[HSE06 hybrid DFT] KNa2YBrCl5 (space group No. 1): average distance between Br and its 4 nearest neighbours = 3.028 angstrom